Calculated properties

[ωB97X-D3(BJ)] an intermediate of the gas-phase ligand exchange Al(C2H5)2F + Zn(C2H5)2 → Al(C2H5)3 + Zn(C2H5)F, singlet, with both the old and the new bonds, off the path: Zn-F distance (bond that the reaction forms) = 2.13 Å, Zn-F Mayer bond order (bond that the reaction forms) = 0.26